First-principles data

formula & space group & case & theory & remark & isotropic ¹³C hyperfine coupling constant [MHz] & ¹³C anisotropic hyperfine parameter b (A∥ = a + 2b) [MHz] & integrated spin magnetization in the atom's Voronoi volume [electrons] & site-projected net spin of s character (PAW sphere) [electrons] \\
\hline
4H-SiC & P63mc & S on C's site next to interstitial F, 4H polytype, charge 0, spin 1/2, on the hexagonal site of C, about Cs symmetry, nucleus: C with 4 Si at 1.88 to 1.89 Å, 3.55 Å from the atom with the most spin, mean of 2 alike & HSE & probably depends on the cell's size & 27.9 & 0.15 & 0.005 & 0.004 \\